PW91 predicts that a (112̄0)-oriented surface of tin silicide (SnSi₅) [P3m1] (H-terminated 4.0 Å slab) has an E_vac − E_CBM of 3.1 eV.
rev-vdW-DF2 predicts that a sheet of PbGeS₃ [P2₁/c] (1-layer-thick film) has an E_vac − E_CBM of 4.0 eV.
r2SCAN predicts that a sheet of Ge2IBr3 has an E_vac − E_CBM of 3.9 eV.
LDA gives orthorhombic vanadium pentoxide(010) [Pmmn] (11.6 Å thin film) an E_vac − E_CBM of 5.9 eV. Experimentally, V2O5 (Pmmn) has an electron affinity of 6.46 eV.